Calculated properties

At the B3LYP-D4/C-PCM level, the third intermediate in the aqueous cleavage of the Ge-Ge bond of Ge(SiH3)2(OH)-GeH3 (a cluster model of SiGe) by water (3 further explicit waters, in pure water, associative path; at this point: with the bond broken and a new group on the center) shows a length of the Ge–Ge bond to the leaving group of 4.192 Å.